TASK run on interstitial hydrogen near the interface between amorphous Al2O3 and the underlying amorphous InGaZnO4, 4.5 Å into the amorphous InGaZnO4 from interface 1, bonded to 1 O at charge +1, bonded to 1 Ga at charge -1 (remark: one site in one model; the glass itself may hold the carrier; its depth differs with its charge; the same calculation in HSE06 missed its lab check) finished: thermodynamic charge-state transition energy (+1/-1) measured from the valence band top of amorphous InGaZnO4 = 2.36 eV